DFT results

A neutral Co vacancy in RaCo2F6 (space group P-31m) (27-atom cell) was studied in DFT (r2SCAN), where its net spin magnetic moment per cell equals 17 μB and its maximum atom-resolved spin moment equals 2.991 μB.

A neutral V_Ga center (site 1 of 4) in Ga3As2Sb (space group R3, #146) (24-atom simulation cell) was studied in PBE0 (remark: doubtful), where its net spin magnetic moment per cell equals 0.250 μB and its maximum atom-resolved spin moment equals 0.053 μB.

Se substituting for N in CuBC4N4 (space group P-43m) (25% Se) was studied in DFT (r2SCAN), where its net spin magnetic moment per cell equals 1 μB and its maximum atom-resolved spin moment equals 0.370 μB.

A Ba_Ce center in KCeS2 (space group R-3m, #166) (1 of 7 replaced) was studied in MS1, where its net spin magnetic moment per cell equals 5 μB and its maximum atom-resolved spin moment equals 0.798 μB.

A S_As center in ordered AlP0.5As0.5 (space group Pca21, #29) (1 of 8 replaced) was studied in DFT (r2SCAN), where its net spin magnetic moment per cell equals 1 μB and its maximum atom-resolved spin moment equals 0.132 μB.

A neutral O_i center in Cs3SO4F (space group P-43m, #215) (36-atom simulation cell) was studied in DSH, where its net spin magnetic moment per cell equals 2 μB.

Within BEEF-vdW, a Fe_Pt center in PtAuCuIn (space group I-4m2, #119) (1 of 8 replaced) (remark: doubtful) is found to have a net spin magnetic moment per cell of 2.41 μB.

Within N12, a neutral V_Na center (site 1 of 4) in Na4CoO4 (space group P-1, #2) (36-atom simulation cell) (remark: not the ground state) is found to have a net spin magnetic moment per cell of 15 μB and a maximum atom-resolved spin moment of 2.837 μB.